Simulation summary

Task: estimate the r2SCAN meta-GGA result for Fe2PdAl3 [P4/mmm] (remark: With all its spins parallel, the crystal lies 37 meV per spin above this order in r2SCAN, which is far less than in the model. So its spins don't follow the model, and none of these values can be relied on).
Answer: ⟨μ_spin(Fe)⟩ including induced moments 1.77 μB